{"formula": "Ni-In-Ga compound Ni3InGa2", "sg": "P6/mmm", "case": "(0001) surface plane", "xc": "RPBE", "hydrogen adsorption energy calculated with the RPBE functional [eV]": -0.54, "sulfur adsorption energy calculated with the RPBE functional [eV]": -1.32, "DFT-RPBE ΔΔE_ads(H − S) [eV]": 0.78}
{"formula": "In8As7P", "sg": "F-43m", "case": "(110) surface", "xc": "RPBE", "remark": "relaxed again to a volume 9% larger than its try's", "hydrogen adsorption energy calculated with the RPBE functional [eV]": 0.28}
{"formula": "calcium cobalt ruthenium boride (Ca2CoRu3B4)", "sg": "C2", "case": "(11-1) surface plane, slab: large", "xc": "RPBE", "hydrogen adsorption energy calculated with the RPBE functional [eV]": -0.83, "E_ads of CO (RPBE) [eV]": -2.399, "energy of adsorption of H minus that of CO using the Hammer–Hansen–Nørskov revised PBE (RPBE) functional [eV]": 1.57}
{"formula": "stannite CdCu2GeTe4(102) surface", "case": "slab: large", "xc": "RPBE", "remark": "relaxed again to a volume 9% larger than its try's", "hydrogen adsorption energy calculated with the RPBE functional [eV]": -0.25}
{"formula": "magnesium platinum germanide (Mg2Pt5Ge)", "sg": "Cmmm", "case": "(221) surface plane", "xc": "RPBE", "hydrogen adsorption energy calculated with the RPBE functional [eV]": -0.54, "E_ads of OH (RPBE) [eV]": 0.08, "energy of adsorption of H minus that of OH using the Hammer–Hansen–Nørskov revised PBE (RPBE) functional [eV]": -0.62}
{"formula": "Mg-Al compound Mg3Al2", "sg": "P4132", "xc": "RPBE", "hydrogen adsorption energy calculated with the RPBE functional [eV]": -0.27}
{"formula": "As4Se8Si(001) surface", "sg": "P-4", "xc": "RPBE", "hydrogen adsorption energy calculated with the RPBE functional [eV]": 0.88}
{"formula": "thulium tungsten carbide (TmWC2)", "sg": "Pnma", "case": "(101) surface plane", "xc": "RPBE", "hydrogen adsorption energy calculated with the RPBE functional [eV]": -1.04, "nitrogen adsorption energy calculated with the RPBE functional [eV]": -0.77, "DFT-RPBE ΔΔE_ads(H − N) [eV]": -0.274}
{"formula": "zirconium tantalum boride (ZrTa2B4)", "sg": "Immm", "case": "(112) surface plane", "xc": "RPBE", "hydrogen adsorption energy calculated with the RPBE functional [eV]": -0.66, "E_ads of OH (RPBE) [eV]": -1.26, "energy of adsorption of H minus that of OH using the Hammer–Hansen–Nørskov revised PBE (RPBE) functional [eV]": 0.60}
{"formula": "As5La9O5(001) surface", "sg": "P4/n", "xc": "RPBE", "hydrogen adsorption energy calculated with the RPBE functional [eV]": -0.34}
{"formula": "zirconium rhodium boride (ZrRh3B)", "sg": "Pm-3m", "xc": "RPBE", "remark": "−0.88 eV on another face", "hydrogen adsorption energy calculated with the RPBE functional [eV]": -0.274}
{"formula": "Fe2(CH4N2S)2(NO)4(S2O3)", "sg": "P-1", "case": "(010) surface plane", "xc": "RPBE", "hydrogen adsorption energy calculated with the RPBE functional [eV]": 0.50}
{"formula": "yttrium boride (YB)", "sg": "R-3m", "case": "(0001) surface plane", "xc": "RPBE", "hydrogen adsorption energy calculated with the RPBE functional [eV]": -0.84, "oxygen adsorption energy calculated with the RPBE functional [eV]": -2.79, "DFT-RPBE ΔΔE_ads(H − O) [eV]": 1.95}
{"formula": "As4BeGe2Zn(102) surface", "sg": "I-42m", "xc": "RPBE", "hydrogen adsorption energy calculated with the RPBE functional [eV]": 0.04}
{"formula": "calcium rhodium silicide (CaRh2Si2)", "sg": "I4/mmm", "case": "(001) surface plane", "xc": "RPBE", "hydrogen adsorption energy calculated with the RPBE functional [eV]": -0.40, "E_ads of CO (RPBE) [eV]": -0.73, "energy of adsorption of H minus that of CO using the Hammer–Hansen–Nørskov revised PBE (RPBE) functional [eV]": 0.33}
{"formula": "Zr-Ni compound Zr2Ni3", "sg": "Fdd2", "case": "(101) surface plane", "xc": "RPBE", "hydrogen adsorption energy calculated with the RPBE functional [eV]": -0.66, "E_ads of OH (RPBE) [eV]": -1.854, "energy of adsorption of H minus that of OH using the Hammer–Hansen–Nørskov revised PBE (RPBE) functional [eV]": 1.20}
{"formula": "Mn4Fe2Ga3", "sg": "P-3m1", "case": "(0001) surface", "xc": "RPBE", "hydrogen adsorption energy calculated with the RPBE functional [eV]": -0.28, "nitrogen adsorption energy calculated with the RPBE functional [eV]": -0.54, "DFT-RPBE ΔΔE_ads(H − N) [eV]": 0.26}
{"formula": "W-Ru-Al compound WRu6Al5", "sg": "Cmmm", "case": "(010) surface plane", "xc": "RPBE", "hydrogen adsorption energy calculated with the RPBE functional [eV]": -0.48, "sulfur adsorption energy calculated with the RPBE functional [eV]": -1.635, "DFT-RPBE ΔΔE_ads(H − S) [eV]": 1.16}
{"formula": "zirconium oxide (Zr5O2)", "sg": "C2/c", "case": "(100) surface plane", "xc": "RPBE", "hydrogen adsorption energy calculated with the RPBE functional [eV]": -0.93}
{"formula": "Hf5Sn2", "sg": "P-3m1", "case": "(11-20) surface, slab: large", "xc": "RPBE", "hydrogen adsorption energy calculated with the RPBE functional [eV]": -1.06}
{"formula": "Mg-In compound Mg5In", "sg": "R32", "case": "(0001) surface plane", "xc": "RPBE", "hydrogen adsorption energy calculated with the RPBE functional [eV]": 0.05}
{"formula": "SSe3Zn4(11-20) surface", "sg": "R3m", "xc": "RPBE", "hydrogen adsorption energy calculated with the RPBE functional [eV]": 1.75}
{"formula": "Pr-Au-In compound PrAuIn", "sg": "P-62m", "case": "(11-21) surface plane", "xc": "RPBE", "hydrogen adsorption energy calculated with the RPBE functional [eV]": -0.324, "E_ads of CO (RPBE) [eV]": -0.70, "energy of adsorption of H minus that of CO using the Hammer–Hansen–Nørskov revised PBE (RPBE) functional [eV]": 0.38}
{"formula": "Sc-Mo compound ScMo", "sg": "P4/nmm", "case": "(001) surface plane", "xc": "RPBE", "hydrogen adsorption energy calculated with the RPBE functional [eV]": -0.618}
{"formula": "iron cobalt germanide (Fe3Co4Ge)", "sg": "Im-3m", "case": "(110) surface plane", "xc": "RPBE", "hydrogen adsorption energy calculated with the RPBE functional [eV]": -0.55, "nitrogen adsorption energy calculated with the RPBE functional [eV]": -0.62, "DFT-RPBE ΔΔE_ads(H − N) [eV]": 0.08}
{"formula": "Mn4Co5Ga", "sg": "C2/m", "case": "(510) surface", "xc": "RPBE", "hydrogen adsorption energy calculated with the RPBE functional [eV]": -0.69}
{"formula": "zirconium tantalum nitride (ZrTaN)", "sg": "P4/nmm", "case": "(001) surface plane, slab: large", "xc": "RPBE", "hydrogen adsorption energy calculated with the RPBE functional [eV]": 0.27, "nitrogen adsorption energy calculated with the RPBE functional [eV]": 1.28, "DFT-RPBE ΔΔE_ads(H − N) [eV]": -1.014}
{"formula": "Co-Pt compound CoPt8", "sg": "I4/mmm", "case": "(301) surface plane", "xc": "RPBE", "hydrogen adsorption energy calculated with the RPBE functional [eV]": -0.35}
{"formula": "Ti3Al", "sg": "P63/mmc", "case": "(0001) surface", "xc": "RPBE", "hydrogen adsorption energy calculated with the RPBE functional [eV]": -1.10, "E_ads of OH (RPBE) [eV]": -2.29, "energy of adsorption of H minus that of OH using the Hammer–Hansen–Nørskov revised PBE (RPBE) functional [eV]": 1.19}
{"formula": "Sr-Ni-Zn compound SrNi4Zn8", "sg": "I4/mmm", "case": "(110) surface plane, slab: large", "xc": "RPBE", "remark": "relaxed again to a volume 8% larger than its try's", "hydrogen adsorption energy calculated with the RPBE functional [eV]": -0.67, "E_ads of CO (RPBE) [eV]": -2.15, "energy of adsorption of H minus that of CO using the Hammer–Hansen–Nørskov revised PBE (RPBE) functional [eV]": 1.48}
{"formula": "radium silver bismuth antimonide (RaAg2BiSb)", "sg": "P4/nmm", "case": "(112) surface plane", "xc": "RPBE", "remark": "relaxed again to a volume 8% larger than its try's", "hydrogen adsorption energy calculated with the RPBE functional [eV]": 0.22, "sulfur adsorption energy calculated with the RPBE functional [eV]": -0.24, "DFT-RPBE ΔΔE_ads(H − S) [eV]": 0.45}
{"formula": "Nb-Sn compound NbSn2", "sg": "Fddd", "case": "(011) surface plane", "xc": "RPBE", "hydrogen adsorption energy calculated with the RPBE functional [eV]": -0.18, "E_ads of OH (RPBE) [eV]": -0.955, "energy of adsorption of H minus that of OH using the Hammer–Hansen–Nørskov revised PBE (RPBE) functional [eV]": 0.78}